Calculated properties

gas-phase ion-pair formation e⁻ + P(NEt2)2(OH) → P(NEt2)2⁺ + OH⁻ + e⁻ by r2SCAN-D4//ωB97X-D3(BJ) (remark: not checked against measurements) => 0 K thermochemical limit for the reaction 7.62 eV
gas-phase ion-pair formation e⁻ + SeMe(NiPr2) → SeMe⁻ + NiPr2⁺ (rearranged) + e⁻ by PBE0-D3(BJ)//ωB97X-D3(BJ) (remark: not checked against measurements) => 0 K thermochemical limit for the reaction 4.91 eV
gas-phase dissociative ionization e⁻ + Sb(OH)(OiPr)2 → Sb(OH)(OiPr)⁺ + OiPr + 2 e⁻ by r2SCAN-D4//ωB97X-D3(BJ) (remark: not checked against measurements) => 0 K thermochemical limit for the reaction 10.17 eV
gas-phase dissociative ionization e⁻ + AsMe2(NEt2) → AsMe(NEt2)⁺ + CH3 + 2 e⁻ by ωB97M-V//ωB97X-D3(BJ) (remark: not checked against measurements) => 0 K thermochemical limit for the reaction 8.79 eV
the gas-phase ion-pair formation e⁻ + MeSH → SMe⁺ (rearranged) + H⁻ + e⁻, parent molecule: methanethiol by PBE0-D3(BJ)//ωB97X-D3(BJ) (remark: not checked against measurements) => 0 K thermochemical limit for the reaction 10.96 eV
the gas-phase ion-pair formation e⁻ + SiMe3(OAc) → SiMe2(OAc)⁺ + CH3⁻ + e⁻ by CCSD(T)//ωB97X-D3(BJ) (remark: not checked against measurements) => 0 K thermochemical limit for the reaction 9.19 eV
gas-phase dissociative electron attachment e⁻ + SiPhF3 → SiPhF2⁻ + F by CCSD(T)//ωB97X-D3(BJ) (remark: not checked against measurements) => 0 K thermochemical limit for the reaction 5.15 eV
gas-phase dissociative ionization e⁻ + RuH(hfac)(CO)2 → RuH(CO)2⁺ + hfac + 2 e⁻, hfac: hexafluoroacetylacetonato by B2GP-PLYP-D3(BJ)//ωB97X-D3(BJ) (remark: not checked against measurements) => 0 K thermochemical limit for the reaction 12.57 eV
gas-phase ion-pair formation e⁻ + W(O)Et4 → W(O)Et3⁺ + C2H5⁻ + e⁻ by B2GP-PLYP-D3(BJ)//ωB97X-D3(BJ) (remark: not checked against measurements) => 0 K thermochemical limit for the reaction 8.31 eV
gas-phase dissociative ionization e⁻ + Hf(NHMe)(NMe2)3 → Hf(NHMe)(NMe2)2⁺ + NMe2 + 2 e⁻ by ωB97M-V//ωB97X-D3(BJ) (remark: not checked against measurements) => 0 K thermochemical limit for the reaction 9.42 eV
the gas-phase dissociative electron attachment e⁻ + Zr(OMe)3(OSiMe3) → Zr(OMe)3 + OSiMe3⁻ by B2GP-PLYP-D3(BJ)//ωB97X-D3(BJ) (remark: not checked against measurements) => 0 K thermochemical limit for the reaction 2.86 eV
e⁻ + GaH2(hmds) → GaH2⁻ + hmds (gas-phase DEA), hmds: bis(trimethylsilyl)amido by B2GP-PLYP-D3(BJ)//ωB97X-D3(BJ) (remark: not checked against measurements) => 0 K thermochemical limit for the reaction 3.21 eV